Calculated properties

crystal  system  theory  remark  log10 of the rate constant of crossing the barrier in s⁻¹ (from the adsorbed state, 100 °C)  log10 of the rate constant of crossing the barrier in s⁻¹ (from the adsorbed state, 200 °C)  log10 of the rate constant of crossing the barrier in s⁻¹ (from the adsorbed state, 300 °C)  log10 of the rate constant of crossing the barrier in s⁻¹ (from the adsorbed state, 400 °C)
alpha-cristobalite SiO<sub>2</sub> (101) surface, single silanol coverage 4.9 /nm²  reaction O-H* + Sb(NMe2)3 → O-Sb(NMe2)2* + HNMe2 (first ligand exchange), surface cell area 1.63 nm²  transition-state theory on ωB97M-V//r2SCAN+rVV10 with a CCSD(T) cluster correction  r2SCAN+rVV10 missed its lab check on barriers; a barrierless path may exist  10.4  10.8  11.0  11.1